DFT results

Calculations on Ta2Nb2CN3 in P3m1 with SCAN yield a DOS near E_F (about ±0.2 eV) of 0.249 states/eV per atom.
With DFT (PBEsol), we obtain for Hf2Sn3O10 in Cmmm a hole effective mass (harmonic mean over directions) of 1.801 mₑ.
Calculations on rock-salt ScP in Fm-3m with r2SCAN+SOC (remark: without LO-TO splitting) yield a maximum zone-center phonon frequency (no LO-TO splitting) of 301 cm-1.
With DFT-LDA, we obtain for AlInN4Sc2 in Cm (remark: doubtful: it includes the strain energy of another functional's geometry) a formation energy from the elements of -1.51 eV/atom.
With Stillinger-Weber (force field), we obtain for Cd2HgTe3 in P3m1 an arithmetic mean of the Voigt and Reuss shear moduli of 17.98 GPa, an E_VRH of 47.27 GPa, an elastic stiffness coefficient c11 of 68.69 GPa, an elastic stiffness coefficient c12 of 30.65 GPa, an elastic stiffness coefficient c13 of 28.23 GPa and an elastic stiffness coefficient c33 of 70.98 GPa.
With revPBE, we obtain for B2 HfRu in Pm-3m a DOS near E_F (about ±0.2 eV) of 0.231 states/eV per atom, an average Fermi velocity of 6.659 10⁵ m/s, an arithmetic mean of the Voigt and Reuss shear moduli of 97.19 GPa, an E_VRH of 249.9 GPa, an elastic stiffness coefficient c11 of 370.8 GPa and an elastic stiffness coefficient c12 of 106.4 GPa.
With SevenNet-l3i5 (machine-learned potential), we obtain for PtPdSi in Pm (+1.5% biaxial strain in the (001) plane) a V/N of 14.8 Å³/atom.
With HSE06 hybrid DFT, we obtain for β-germanium(IV) nitride in P63/m (+2.4% (0001) biaxial strain, out-of-plane dimension fixed) a theoretical energy band gap of 2.84 eV.
With PBEsol+SOC, we obtain for SnSiGe2 in R3m (remark: doubtful) a DOS near E_F (about ±0.2 eV) of 0.055 states/eV per atom.
Calculations on AuCu3Sn4 in C2 (-0.5% biaxial strain in the (001) plane) with r2SCAN meta-GGA yield a longest Au–X distance (X = first-shell neighbor) of 2.814 Å and an ε_⊥ (normal to the (001) plane) of 0.474 %.
With r2SCAN+rVV10, we obtain for Pb2HfTiO6 in P4/mmm (remark: doubtful) an average electron effective mass of 0.79 mₑ.
Calculations on B1 zirconium mononitride with DFT (PBEsol) yield a D_calc of 7.398 g/cm^3, a mean nearest-neighbour (NN) spacing of 2.277 Å, an a of 4.555 Å and a shortest Zr nearest-neighbor distance of 2.277 Å. In the lab, it shows a density of 7.09 g/cm³ (fcc) and a = 4.61 Å (rock salt).